With r2SCAN+rVV10, we obtain for single layer SnGeSe₂ of SnS type (upper: Ge and Se, lower: Sn and Se) (in a form with the cell's two metals shifted opposite ways, on the polar form's lattice) (remark: not checked against measurements) a relative energy E_rel with the polar configuration as reference of 132.28 meV per 4-atom cell.